Computed values

MACE-MPA-0 (machine-learned potential) gives tetragonal HfFeRhIn (space group P-42m, #111) a transverse acoustic velocity vT in polycrystalline form of 2.312 km/s and a Debye temperature from elastic wave velocities of 304.1 K.
DFT-PBEsol gives tetragonal NbMoCo6 (space group P4/mmm, #123) a transverse acoustic velocity vT in polycrystalline form of 3.524 km/s and a Debye temperature from elastic wave velocities of 519.0 K.
DFT-PBEsol predicts that monoclinic CdBr3 (space group C2, #5) has a transverse acoustic velocity vT in polycrystalline form of 0.716 km/s and a Debye temperature from elastic wave velocities of 72.22 K.
DFT-PBEsol gives YS2 (space group C2/m) a transverse acoustic velocity vT in polycrystalline form of 2.816 km/s and a Debye temperature from elastic wave velocities of 334.6 K.